SevenNet-l3i5 (machine-learned potential) run on Au, (110) face, 4.3 Å thick finished: surface energy = 0.95 J/m²; vs experiment: Au (Fm-3m): mean surface energy = 1.39 J/m² (polycrystal)